First-principles data

LaThP2 (space group R-3m) by PBEsol => formation energy from the elements -1.59 eV per atom
SrMg$_2$Pt (space group Cmcm) by r2SCAN => formation energy from the elements -0.64 eV per atom
Sr$_2$CaGa$_6$ (space group P6/mmm) by r2SCAN => formation energy from the elements -0.59 eV per atom
Mg$_2$Al$_2$PbC$_2$ (space group P-3m1), spin-restricted by r2SCAN+rVV10 => formation energy from the elements -0.14 eV per atom
Ac$_2$NiPd (space group Amm2) by r2SCAN => formation energy from the elements -0.49 eV per atom
KGa2I3Br4 (space group Cm) by r2SCAN+rVV10 => formation energy from the elements -0.97 eV per atom
Ca5Sb3H (space group Pnma) by HSE06 => formation energy from the elements -1.13 eV per atom
SrMg$_2$Ag$_3$ (space group P6/mmm) by r2SCAN => formation energy from the elements -0.20 eV per atom
MoO$_3$·2H$_2$O (space group Cm) by r2SCAN => formation energy from the elements -1.45 eV per atom [expt.: MoO3(H2O)2 (sidwillite, P21/c): formation enthalpy = -1387 kJ/mol (298 K)]
L12 LiAu$_3$ by r2SCAN => formation energy from the elements -0.37 eV per atom
beta-tin monoselenide by rev-vdW-DF2 => formation energy from the elements -0.46 eV per atom [expt.: formation enthalpy = -94.5 kJ/mol (β, 298 K)]
Sr$_2$Ti$_2$O$_5$ (space group P4/mmm) by r2SCAN => formation energy from the elements -3.21 eV per atom